| compound | symmetry | method | bulk modulus [GPa] |
|---|---|---|---|
| lautite (CuAsS) | Pnma | r2SCAN | 76 |
| monoclinic C6H6NO6P | P21 | r2SCAN+rVV10 | 17 |
| orthorhombic La5Ge2P2 | Cmce | r2SCAN+rVV10 | 67 |
| LiMn(SO4)(OH) | P21/c | r2SCAN+U | 50 |